Formula & Symmetry & System & Functional & Remark & Result \\
\hline
Hf$_{4}$FeSi & #124 & (101) facet, thickness t = 4.1 Å & r²SCAN & - & avg. NN distance r$_{NN}$ 2.467 Å; film thickness (nucleus to nucleus) 2.562 Å; shortest interatomic distance 2.330 Å \\
Ge$_{3}$Si$_{11}$ & #8 & neutral silicon vacancy (site 3 of 11), 28-atom simulation cell & HSE & - & calculated gap between the highest occupied and lowest unoccupied levels 0.000 eV \\
MnFe3Ni2 & C2/m & (001) surface, 5.2 Å film & GGA-PBEsol & - & net magnetic moment μ 2.21 Bohr magnetons per atom \\
CsRbSnBr$_{6}$ & #216 & - & GGA-PBEsol & - & linear birefringence (e-ray index minus o-ray index) 0.000 \\
hexagonal Ga$_{2}$S$_{3}$ & - & aluminum on the gallium site (site 2 of 2), site fraction 1/12 & PET-OMat-S (machine-learned potential) & - & substitution energy -0.97 eV \\
WMo$_{3}$S$_{2}$Se$_{6}$ & #6 & neutral antisite selenium on the sulfur sublattice (next to 2 Mo and 1 W), 24-atom simulation cell & r²SCAN & - & calculated largest E$_{g}$ near the Fermi energy 0.996 eV; calculated gap between the highest occupied and lowest unoccupied levels 0.996 eV \\
YAu4 & C2/m & Cd substituting for Au, 1 in 24 & GGA-PBEsol & - & substitution energy 0.15 eV \\
YSc$_{2}$Ir$_{3}$ & #123 & (110) facet, thickness t = 6.8 Å & HSE & doubtful & electronic density of states near the Fermi level (within about 0.2 eV) 0.362 states/eV per atom \\